Simulation summary

compound	symmetry	system	functional	lowest optical phonon at the zone centre (negative if imaginary) [cm⁻¹]
NiAu₂CuSn₂	Immm	uniaxial strain ε = +1.5% along [001]	PET-OMat-S (machine-learned potential)	49.25